[rev-vdW-DF2] interstitial B in the subsurface of Si/Ti-terminated TiSi(210), axes b < c < a, 1.0 B atoms/nm², most stable site up to 2.15 Å deep (remark: this method missed its lab check on pure metals; run without spin, though it may be magnetic; a host atom moved far off its site): absorption energy (B taken from gaseous BH3 minus 3/2 H2, negative if exothermic) = -1.12 eV, energy relative to B on the surface = -1.60 eV